DFT results

Task: estimate the mTASK result for Na2AlNiO4 (P2/m) (remark: not the ground state).
Answer: largest spin moment on one atom 0.991 μB

Q: What does vdW-DF-cx give for Al2 In1 (P$\bar{3}$m1) ((0001) in-plane biaxial strain of -2%)?
A: The calculated band gap is 0.00 eV.

Task: estimate the PET-MAD-S 1.6 (machine-learned potential) result for cubic perovskite BaMoO$_{3}$ (Pm$\bar{3}$m).
Answer: bulk modulus 166 GPa

Q: What does DFT-LDA give for MoO$_{3}$-II ((001) in-plane biaxial strain of -1.5%)?
A: The energy relative to the unstrained cell is 5.651 meV/atom and the mean in-plane stress, positive in tension is -5.032 GPa.

Task: estimate the r²SCAN result for Bi1 Cs1 K1 La1 Te4 (P2/m).
Answer: formation energy -1.22 eV per atom

Task: estimate the GGA-PBEsol result for Al2 Cu2 Ni1 Pt1 Ta2 (P$\bar{4}$m2).
Answer: lowest optical phonon at the zone centre (negative if imaginary) 31.03 cm⁻¹

Task: estimate the GGA-PBEsol result for La1 Sc1 Si1 (I4/mmm).
Answer: volume 24.3 Å³ per atom

Task: estimate the r²SCAN result for Zr2NiGeSi (C2/m) (-2.4% biaxial strain in the (001) plane).
Answer: lattice constant a 9.647 Å, lattice constant b 3.813 Å, lattice constant c 9.719 Å, density 7.133 g/cm³, mean distance to the nearest neighbour 2.464 Å and shortest distance from Ni to its first shell of neighbours 2.237 Å

Q: What does PET-OMAD-S+D3(BJ) (machine-learned potential) give for Ba4SbTe2Br (I4/mmm)?
A: The formation energy is -1.67 eV per atom.

Task: estimate the PET-MAD-S 1.6 (machine-learned potential) result for Au2 Cu1 (Cmmm).
Answer: energy relative to the I4/mmm order 27.66 meV/atom

Task: estimate the rVV10 result for C12H4At4Se2S4 (P-1) (remark: doubtful: the cell isn't fully relaxed).
Answer: volume 18.5 Å³ per atom

Task: estimate the r²SCAN result for Br1 Cl2 Rb1 (R$\bar{3}$m) ((0001) in-plane biaxial strain of +1%) (remark: doubtful).
Answer: hole mass (harmonic mean over directions) 2.058 m_e

Q: What does MS0 give for B4 Nb3 (Immm) ((100) in-plane biaxial strain of +2%)?
A: The density of states within about 0.2 eV of the Fermi level is 0.306 states/eV per atom.

Task: estimate the rSCAN result for Be1 Ge1 I6 K1 Na1 (R3) (remark: doubtful: it includes the strain energy of another functional's geometry).
Answer: formation energy -1.03 eV per atom

Task: estimate the r²SCAN result for Ni2CuIn4 (R-3m) (on the lattice of Ni2CuSn4).
Answer: density of states within about 0.2 eV of the Fermi level 0.504 states/eV per atom, shear modulus (Hill average) 24.51 GPa, Young's modulus (Hill average) 67.43 GPa, elastic constant C11 116.9 GPa, elastic constant C12 78.10 GPa and elastic constant C13 78.45 GPa

Q: What does HSE06+D3(BJ) give for AsH3 (Ama2)?
A: The calculated smallest direct gap is 4.742 eV.